Computed values

U2In3Sn3 (Pmmm)
functional: r2SCAN
density: 9.67 g/cm³
energy above competing phases: -9 meV/atom
cohesive energy: 3.79 eV/atom
states at Fermi level: 0.57 per eV per atom

PbAcNi2O6 (Fm-3m)
functional: r2SCAN
volume: 11.4 Å³/atom

Co8H (P-3m1, #164)
functional: r2SCAN
largest atomic moment: 1.98 μB
magnetisation: 1.87 T
size of the spin polarisation at Fermi level: 66 %
lead of parallel spins over the best other order: 140.3 meV per magnetic atom

rhombohedral BiFeO3 (R3c)
functional: r²SCAN linear response, Monte Carlo
Néel temperature by linear response: 655 K
measured: Néel temperature = 643 K (bulk form)

InCd2NaS4 (Cm, #8)
functional: r²SCAN+rVV10
energy of formation: -0.88 eV/atom

MnPtF8 (Imm2)
functional: PBE
density: 5.10 g/cm³
energy above competing phases: 1 meV/atom
cohesive energy: 3.62 eV/atom

Ca3CoFe8O16 (R3m)
functional: HSE06
computed band gap: 2.50 eV

CdCl2-type manganous chloride
functional: r²SCAN+U+rVV10
volume: 22.9 Å³/atom

ReNpB4 (Pbam, #55)
functional: PBEsol
computed band gap: 0.00 eV

MnI2·4H2O (P4/m)
functional: r²SCAN with spin-orbit coupling in second variation
orbital moment of the most magnetic atom in r2SCAN: 0.011 μB

ScHoS3 (R32, #155)
functional: r2SCAN
remark: 4f moments left out
net moment: 0.00 μB/atom

K3Mn2Ge2O8 (C2)
functional: PBE
computed band gap: 0.00 eV